gaseous SrF2 (name: strontium difluoride) was studied in ωB97X-D3(BJ), where its Sr-F distance (center to ligand) equals 2.142 Å and its F-Sr-F angle equals 134 degrees.
gaseous SrF⁻ (singlet, anion of: strontium monofluoride) was studied in ωB97X-D3(BJ), where its Sr-F distance equals 2.171 Å.